The (201) facet of BeSr2Si2O7 in P-421m was studied in r²SCAN, where its surface energy equals 1.0 J/m².
Ta2BS in P63/mmc was studied in r2SCAN, from the optical spectrum, where its plasma energy of the free electrons equals 5.24 eV.